Calculated properties

thermal ALD of Ir on Ir(211) from Ir(CH2CHCH2)3, then NH3, doses: 10 Pa for 2 s then 100 Pa for 10 s, with 5 s purges / a mean-field microkinetic model on optB88-vdW//rev-vdW-DF2 (worse than guessing on published processes) (remark: this model missed its lab check; every site acts as a step edge in the model; the precursor already loosens a ligand as it lands; the model has no sink for the precursor's carbon, so any that stays limits growth; self-limited growth, with solid C favoured; growth that counts as self-limited may still rise with the dose) / net Ir growth per cycle (100 °C) 13 atoms/nm²